DFT results

With r2SCAN+D3(BJ)-ATM+SOC, we obtain for Ag3TaSSe3 in R3m (-2.25% biaxial strain in the (0001) plane) an energy difference ΔE with respect to the unstrained lattice of 2.490 meV atom⁻¹ and an avg. in-plane stress (+ = tension) of -0.615 GPa.

With PET-OMat-S (machine-learned potential), we obtain for silver aluminium telluride in I$\bar{4}$2d a ΔH$_f$ of -0.37 eV/atom.

With LAK, we obtain for MnCuN in P4/nmm (external pressure of 12 GPa) a magnetization M of 1.14 Bohr magnetons per atom.

With LDA, we obtain for BaSrC$_2$O$_6$ in Pm a ΔH$_f$ of -2.62 eV/atom.

Calculations on Mg2AgAlSe4 in I-42m (+0.8% biaxial strain in the (001) plane) with PBEsol yield an energy difference ΔE with respect to the unstrained lattice of 0.461 meV atom⁻¹ and an avg. in-plane stress (+ = tension) of 0.366 GPa.

Calculations on BaZnOTe in P6$_3$mc with MACE-MPA-0+D3(BJ) (machine-learned potential) (remark: without LO-TO splitting) yield a highest-frequency Γ mode without LO–TO splitting of 570 cm^-1.

With r2SCAN, we obtain for La2Pd2GeAs in P-6m2 (at 1 GPa) a volume per atom of 22.6 Å^3/atom.

With r2SCAN+SOC, we obtain for Ag$_4$CuSi in P4/mmm a ΔH$_f$ of 0.31 eV/atom.

With LDA, we obtain for NbVN$_2$ in P$\bar{6}$ an electronic DOS in a window of about ±0.4 eV centered on the Fermi energy of 0.209 states/eV per atom.

Calculations on LiZn$_2$GaS$_4$ in I$\bar{4}$2m (external pressure of 10 GPa) with MACE-MPA-0 (machine-learned potential) yield a volume per atom of 17.9 Å^3/atom.

With PBEsol, we obtain for RbK2TlBr4 in P2/m (+1.2% biaxial strain in the (001) plane) an energy difference ΔE with respect to the unstrained lattice of 0.593 meV atom⁻¹ and an avg. in-plane stress (+ = tension) of 0.216 GPa.

With r2SCAN+rVV10, we obtain for Zn2Hg2Se3Te in P3m1 a ΔH$_f$ of -0.44 eV/atom.